Simulation summary

1. orthorhombic AlGeAs (space group Imm2, no. 44): r²SCAN+rVV10 density 4.22 g/cm³, energy above competing phases 105 meV/atom, cohesive energy 3.92 eV/atom
2. orthorhombic WCrO4 (space group Cmmm, no. 65): r²SCAN+U density 7.76 g/cm³, energy above competing phases -28 meV/atom
3. YCu3Ga2 (space group P6/mmm): DFT-r2SCAN density 7.41 g/cm³, energy above competing phases 62 meV/atom, cohesive energy 3.93 eV/atom, states at Fermi level 0.42 per eV per atom
4. rhombohedral Ga2GeSe (space group R3m, no. 160): DFT-HSE06 density 4.98 g/cm³, energy above competing phases 68 meV/atom